First-principles data

When an O vacancy near the interface of amorphous La2O3 on amorphous SiO2 (0.5 Å into the amorphous La2O3 from interface 1) is calculated with r2SCAN meta-GGA (remark: one site in one model; a nearby site is lower; a lower state of another sort isn't counted; includes a wider rearrangement of the stack; a lower structure may be missing; the same calculation in HSE06 missed its lab check), the transition level above valence band of amorphous La2O3 (+2/0) is 2.16 eV.